Computed values

* rhombohedral perovskite KNbO₃: HSE06 calculated widest DOS gap near the Fermi level E_F 3.898 eV, calculated occupied-unoccupied gap 3.898 eV
* AuGaSe₂ in I4̄2m: r²SCAN+D3(BJ)-ATM+SOC hole eff. mass (directional harmonic avg.) 0.581 m_e
* CsRb₂Au₃SbAs in R3m: PBEsol (remark: doubtful) static ε_r 14
* RbHg₂ScTe₄ in I222: r2SCAN volume per atom 40 A^3/atom
* Y₄CSn₂ in I4/mmm, antimony-on-tin substitution, 1 in 10: SCAN+rVV10 calculated occupied-unoccupied gap 0.000 eV
* AgF₂H in R3̄m, neutral vacancy on the fluorine sublattice, 32-atom cell: r2SCAN mean radial shift ⟨Δr⟩ of the defect's first neighbours (negative if inward) -0.100 Å, displacement d_max of the most displaced host atom 0.537 Å
* Ba₃In₂O₅Cl₂ in I4/mmm, sulfur-on-chlorine substitution, 1 in 4: HSE06 calculated widest DOS gap near the Fermi level E_F 2.247 eV, calculated occupied-unoccupied gap 0.000 eV, total spin moment m_s of the cell 1 μB, maximum spin magnetic moment on a single atom 0.367 μB
* WRuB₄ in P6̄m2, (112̄0) facet, 7.3 Å film: PBEsol density of electronic states g(E) within roughly 0.2 eV on either side of the Fermi level 0.501 states/eV per atom
* CdSn₂I₆ in C2/m: r²SCAN+D3(BJ)-ATM effective mass of electrons 0.42 m_e
* hexagonal close-packed Rh, neutral monovacancy, 36-atom cell: PBEsol mean radial shift ⟨Δr⟩ of the defect's first neighbours (negative if inward) -0.043 Å, displacement d_max of the most displaced host atom 0.053 Å
* LiCd₂GaS₄ in I4̄2m, neutral vacancy on the lithium sublattice, 32-atom cell: LDA (remark: doubtful: the moment doesn't fit the electron count, so bands are partly filled on this k-mesh) total spin moment m_s of the cell 0.860 μB, maximum spin magnetic moment on a single atom 0.089 μB
* V₂RhPt₃ in Pmm2, (110) facet, 6.6 Å film: HISS calculated bandgap energy 0.0 eV